When At2Br (C2) is calculated with rVV10, the heat of formation is -0.39 eV atom⁻¹.
We ran rVV10 on a sheet of Mg$_2$MnCl$_6$ (C2/m) (number of layers: 1) and found that its heat of formation is -1.75 eV atom⁻¹.
When MgZn2-type ScTc$_2$ is calculated with r2SCAN, the heat of formation is -0.34 eV atom⁻¹.
We ran PBEsol on Zr$_3$RuZn$_2$ (P$\bar{3}$m1) and found that its heat of formation is -0.36 eV atom⁻¹.
When VMo$_2$ (C2/m) is calculated with LDA (remark: doubtful: it includes the strain energy of another functional's geometry), the heat of formation is -0.11 eV atom⁻¹.
We ran r2SCAN on InAl2P2As (P63mc) and found that its heat of formation is -0.55 eV atom⁻¹.
We ran MACE-MPA-0 (machine-learned potential) on Li$_2$InSbSe$_4$ (I$\bar{4}$m2) and found that its heat of formation is -0.71 eV atom⁻¹.
When CsLiSnCl$_6$ (P312) is calculated with HSE06, the heat of formation is -1.50 eV atom⁻¹.
When CaLa$_2$CBi (P4/mmm) is calculated with BEEF-vdW (remark: doubtful: it includes the strain energy of another functional's geometry), the heat of formation is -0.52 eV atom⁻¹.
We ran HSE06 on Hf$_6$C$_5$O (C2/m) (remark: doubtful: it includes the strain energy of another functional's geometry) and found that its heat of formation is -1.39 eV atom⁻¹.
We ran HSE06 on ScTi$_2$PtN (I4/mcm) (remark: doubtful: it includes the strain energy of another functional's geometry) and found that its heat of formation is -1.45 eV atom⁻¹.
When CaMg$_5$Cu$_2$ (Immm) is calculated with optB88-vdW (remark: doubtful: it includes the strain energy of another functional's geometry), the heat of formation is -0.12 eV atom⁻¹.